Computed values

In2Ga2AlP5 (Imm2)
functional: DFT (PBEsol)
bulk modulus: 77 GPa

WOF3 (Cmcm), biaxially strained by +2.4% in the (100) plane
functional: MGGAC
density of states within about 0.2 eV of the Fermi level: 0.684 states/eV per atom

Ge2C3 (I-4m2)
functional: DFT (r2SCAN)
lowest optical phonon at the zone centre (negative if imaginary): 100.8 cm⁻¹

CuBO2 (I-42d)
functional: MACE-MPA-0 (machine-learned potential)
remark: without LO-TO splitting
highest zone-center phonon: 892 cm-1

V3CrRu4 (Im-3m)
functional: DFT (PBEsol)
volume: 13.1 Å³/atom

AgMgZnGaS4 (I-4)
functional: DFT (r2SCAN)
formation energy: -0.99 eV/atom

In2Ga2NAs3 (Cm)
functional: r2SCAN+D4
volume: 21.7 Å³/atom

In2Ga2NP2As (Pmm2)
functional: DFT (PBEsol)
density of states within about 0.4 eV of the Fermi level: 0.046 states/eV per atom
highest zone-centre vibration of the computed cell: 496.5 cm⁻¹
energy of mixing from In4NP2As and Ga4NP2As in the Pmm2 structure: 43.08 meV/atom

Cs3NbO4 (Imm2)
functional: WC
electron effective mass: 0.51 m_e

HfRh4Zn2Ga (P4/mmm)
functional: DFT-LDA
density of states within about 0.2 eV of the Fermi level: 0.202 states/eV per atom

K2PbZrTe4 (P2/m)
functional: DFT (PBEsol)
formation energy: -0.84 eV/atom

Li5CuO4 (C2/m)
functional: hybrid DFT (HSE06)
formation energy: -1.60 eV/atom

Mo2Ru3Al (Cmmm)
functional: DFT (r2SCAN)
volume: 14.2 Å³/atom

InAl2AsSb2 (P3m1)
functional: BEEF-vdW
calculated band gap: 0.00 eV

CdZn7S5Se3 (P3m1)
functional: DFT (r2SCAN)
formation energy: -0.90 eV/atom

ZnN2F2 (C2/m), pressure: 1 GPa
functional: HSE06+D3(BJ)
remark: doubtful
lowest optical phonon at the zone centre (negative if imaginary): 62.20 cm⁻¹